Computed values

formula, functional, remark, adatom jump rate per path on the terrace at 25 °C [s⁻¹], adatom jump rate per path on the terrace at 100 °C [s⁻¹], adatom jump rate per path on the terrace at 250 °C [s⁻¹], adatom jump rate per path on the terrace at 400 °C [s⁻¹]
a single Zr adatom at a close-packed step of Rh(100), transition-state theory on RPBE with PBEsol's prefactor, the same calculation in r2SCAN+rVV10 missed its lab check on barriers, 0.43, 150, 120000, 5e+06
single adatom of Ni at a step of type A (square microfacet) on Re(0001), transition-state theory on r²SCAN+rVV10, this method missed its lab check on barriers, 2.8e+06, 4.8e+07, 1.2e+09, 7.5e+09